Q: What does rVV10 give for Mo3Te5Se (R3)?
A: The average volume per atom is 26.1 Å^3/atom.

Q: What does HSE06 hybrid DFT give for Cs3RbAs4H4 (P1) (at 3 GPa)?
A: The average volume per atom is 23.9 Å^3/atom.